Simulation summary

- Au3Tm (space group No. 139): r2SCAN with the RPA's correction RPA-corrected average energy of a set of vacancies 1.02 eV
- RuTc2TiV2 (space group No. 65): r2SCAN with the RPA's correction RPA-corrected average energy of a set of vacancies 3.15 eV
- H12Pd4Sr3 (space group No. 229): r2SCAN with the RPA's correction RPA-corrected average energy of a set of vacancies 0.69 eV
- AlHf3 (space group No. 221): r2SCAN with the RPA's correction RPA-corrected average energy of a set of vacancies 2.29 eV